Computed values

Compound & System & Theory & Remark & Result \\
\hline
(111) face of bare iridium & ordered monolayer of the phosphonic acid C12H27O3P (R-PO(OH)2 → RPO3H* + ½ H2, R = dodecyl), grafting density 3.93 molecules/nm², 1 per simulation cell & BEEF-vdW on rev-vdW-DF2 geometries & this kind of calculation missed its lab check; such changes were mostly too negative & change in work function on coating -1.92 eV \\
(110) face of bare molybdenum & ordered monolayer of the thiol C18H38S (R-SH → RS* + ½ H2, R = octadecyl), grafting density 3.58 molecules/nm², 1 per simulation cell & rev-vdW-DF2 & this kind of calculation missed its lab check; such changes were mostly too negative & change in work function on coating -1.62 eV \\
(0001) plane of low quartz (α-SiO2) with a silanol number of 9.7 OH/nm² (all geminal) & ordered monolayer of the silanetriol C2H8O3Si (O-H* + R-Si(OH)3 → O-Si(OH)2R* + H2O, R = ethyl), grafting density 4.87 molecules/nm², 1 per simulation cell & optB88-vdW on rev-vdW-DF2 geometries & this kind of calculation missed its lab check; such changes were mostly too negative; the silanes aren't cross-linked & change in work function on coating (the step in the vacuum level, with no band bending) -0.98 eV \\
bare α-Al2O3(0001) & ordered monolayer of the alcohol C12H26O (R-OH → RO* + H*, R = dodecyl, H* on a surface anion), 5.11 molecules per nm², 1 per cell & optB88-vdW on rev-vdW-DF2 geometries & this kind of calculation missed its lab check; such changes were mostly too negative & change in work function on coating (the step in the vacuum level, with no band bending) 1.30 eV \\
bare Ru(0001) & ordered monolayer of the carboxylic acid C3H6O2 (R-COOH → RCOO* + ½ H2, R = ethyl), 3.97 molecules per nm², 1 per cell & BEEF-vdW on rev-vdW-DF2 geometries & this kind of calculation missed its lab check; such changes were mostly too negative & change in work function on coating -1.47 eV \\
H–Si(100)-2×1 (two H per dimer, one on each Si) & ordered monolayer of the alkene C12H7F17 (Si-H* + R-CH=CH2 → Si-CH2CH2R*, R = 1H,1H,2H,2H-perfluorodecyl), grafting density 2.26 molecules/nm², 2 per simulation cell & BEEF-vdW on rev-vdW-DF2 geometries & this kind of calculation missed its lab check; such changes were mostly too negative & change in work function on coating (the step in the vacuum level, with no band bending) -0.08 eV \\
clean monoclinic ZrO2(-111) & ordered monolayer of the carboxylic acid C9H18O2 (R-COOH → RCOO* + H*, R = octyl, H* on a surface anion), grafting density 2.25 molecules/nm², 1 per simulation cell & r2SCAN+rVV10 on rev-vdW-DF2 geometries & this kind of calculation missed its lab check; such changes were mostly too negative & change in work function on coating (the step in the vacuum level, with no band bending) -1.14 eV \\
(111) face of bare copper & ordered monolayer of the alkyne C10H18 (R-C≡CH → RCC* + ½ H2, R = octyl), grafting density 4.55 molecules/nm², 1 per simulation cell & optB88-vdW on rev-vdW-DF2 geometries & this kind of calculation missed its lab check; such changes were mostly too negative; noisy by about 0.05 eV & change in work function on coating -1.98 eV \\